Formula & Symmetry & System & Functional & Remark & Result \\
\hline
Pt7Ni & Fm-3m & +2% biaxial strain in the (001) plane & r²SCAN & doubtful: the differences between the cells may be largely numerical noise or rounding; without LO-TO splitting & highest Γ-point phonon frequency 198 cm⁻¹ \\
TiPtZnIn & F-43m & - & optB88-vdW & - & E_f -0.41 eV/atom \\
ordered W0.75Mo0.25Se2 & P-6m2 & biaxial ε_∥ = +1.2%, (0001) plane & HSE & - & calculated smallest direct gap 1.484 eV \\
PdTa & P4/nmm & - & r²SCAN & - & elastic modulus C13 173.9 GPa; elastic modulus C33 293.9 GPa; elastic modulus C44 118.2 GPa; ν_VRH 0.353 \\